Within DFT (PBEsol), the Na-Ba-Zn-Bi compound NaBaZnBi (F-43m) (remark: without LO-TO splitting) is found to have a highest Γ-point phonon frequency of 125 1/cm.